Simulation summary

compound	symmetry	case	theory	remark	highest zone-center phonon [cm-1]
hexagonal La2O2S	P-3m1, no. 164	+3% (0001) biaxial strain	PBEsol	without LO-TO splitting	421